Cu2AlGaO4 (P-3m1) / PBE / cell length a 2.948 Å / c-axis lattice parameter 11.48 Å
NiRuGe2 (Pmn21), substitutional Ir impurity at the Ru site (Ir(Ru)), 1 out of 8 / r2SCAN / cell length a 3.199 Å / b lattice parameter 5.566 Å / c-axis lattice parameter 6.362 Å / average nearest-neighbor distance at the 6-coordinate dopant site 2.498 Å / volume change per atom 0.454 %
rock-salt indium nitride (Fm-3m), substitutional Se impurity at the N site (Se(N)), 1 out of 16 / PBEsol / cell length a 4.734 Å / average nearest-neighbor distance at the 6-coordinate dopant site 2.569 Å / volume change per atom 5.748 %
rock-salt CaTe (Fm-3m) / PBEsol / cell length a 6.300 Å / crystal density 4.455 g/cm³ / average nearest-neighbor distance ⟨d_NN⟩ 3.150 Å / mean separation ⟨d⟩ between tellurium and its 6 closest neighbors 3.150 Å [observed: a = 6.358 Å (cubic), density = 4.33 g/cm³ (B1)]